crystal & system & method & remark & n-type Schottky barrier with polarisation pointing away from the interface [eV] & E_C − E_F at the interface that the polarisation points towards [eV] & hole Schottky barrier height with polarization pointing away from the interface [eV] & hole SBH at the interface on the head side of the polarization vector [eV] \\
\hline
a shorted capacitor of tetragonal (P4mm) PbZr0.5Ti0.5O3 (001) between TiN(001) electrodes & 17 cation planes thick, ending in (Zr,Ti)O2, ordered alloy, rock-salt TiN strained to fit the film, abrupt single-domain model & PBEsol on r2SCAN+rVV10 geometries & the same calculation in HSE06 missed its lab check; the electrode is strained by up to 5.5%; carriers spilled into the film in r2SCAN+rVV10, so barriers and fields reflect a pinned band edge, not the interface & 0.19 & -0.33 & 2.20 & 2.72 \\
shorted Hf0.5Zr0.5O2-based FeCAP (Pca21 phase, (111) orientation) with Pt(111) electrodes & 6 cation planes thick, ordered alloy, fcc Pt strained to fit the film, abrupt single-domain model, polarization counted from cubic fluorite, with 1/2 O removed for each outermost cation at its top interface, polarized away from the top interface & r2SCAN+rVV10 & the same calculation in HSE06 missed its lab check & 2.11 & 2.33 & 2.49 & 2.27 \\
Mo(110)/wz-Al0.67Sc0.33N(0001)/Mo(110) heterostructure under short-circuit conditions & 8 cation planes thick, ordered alloy with zigzag chains of the rarer cation, bcc Mo strained to fit the film, single domain, with Y in place of all the outermost cations at its top interface, polarized away from the top interface & TASK on r2SCAN+rVV10 geometries & the same calculation in HSE06 missed its lab check; carriers spilled into the film in r2SCAN+rVV10, so barriers and fields reflect a pinned band edge, not the interface & -0.39 & 1.94 & 4.43 & 2.10 \\
Ru/o-Hf0.5Zr0.5O2/Ru stack in short circuit ((111)-oriented Pca2_1 film, (0001)-oriented metal) & 6 cation planes thick, ordered alloy, hcp Ru strained to fit the film, abrupt single-domain model, polarization counted from cubic fluorite, with V in place of all the outermost cations and 1/2 O added for each outermost cation at its top interface, polarized away from the top interface & PBEsol on r2SCAN+rVV10 geometries & the same calculation in HSE06 missed its lab check; sensitive to spin & 1.78 & 1.79 & 2.18 & 2.18 \\
shorted thin-film capacitor of wurtzite-structured Ga0.67Sc0.33N(0001) with C-terminated TiC(111) as top and bottom electrodes & 8 cation planes thick, ordered alloy with zigzag chains of the rarer cation, rock-salt TiC strained to fit the film, single domain & HSE06 band edges on the r2SCAN+rVV10 line-up & this method missed its lab check; the electrode is strained by up to 6.3%; an electrode reconstructed; an interface reacted & 1.78 & 1.96 & 2.55 & 2.37 \\
a shorted capacitor of tetragonal (P4mm) BaTiO3 (001) on SrO-ended SrRuO3(001) and under SrO-ended SrMoO3(001) & 17 cation planes thick, ending in TiO2, cubic perovskite SrRuO3 and cubic perovskite SrMoO3 strained to fit the film, abrupt single-domain model, polarized away from the top interface & RPBE on r2SCAN+rVV10 geometries & the same calculation in HSE06 missed its lab check; sensitive to the k-mesh; sensitive to spin; a band edge is near the Fermi level in r2SCAN+rVV10, so carriers may spill into the film & 0.30 & 0.03 & 1.61 & 1.87 \\
t-KNbO3(001) (space group P4mm) between Ir-terminated IrAl(001) electrodes in short circuit & 16 cation planes thick, ending in NbO2 below and KO above, CsCl-type IrAl strained to fit the film, abrupt single-domain model, polarized toward the top interface, reached by spontaneous reversal from the opposite polarity & LDA on r2SCAN+rVV10 geometries & the same calculation in HSE06 missed its lab check; the electrode is strained by up to 6.1%; sensitive to the k-mesh; carriers spilled into the film in r2SCAN+rVV10, so barriers and fields reflect a pinned band edge, not the interface & 0.02 & -0.32 & 1.50 & 1.84 \\
shorted capacitor of polar (Pca21) ZrO2 (001) on Ti-ended TiN(111) and under Mo(110) & 8 cation planes thick, rock-salt TiN and bcc Mo strained to fit the film, abrupt single-domain model, polarization counted from cubic fluorite, polarized away from the top interface & r2SCAN+rVV10 & the same calculation in HSE06 missed its lab check; a band edge is near the Fermi level in r2SCAN+rVV10, so carriers may spill into the film; electrons in the film probably pin an interface's barrier & 1.34 & 0.23 & 3.09 & 4.20 \\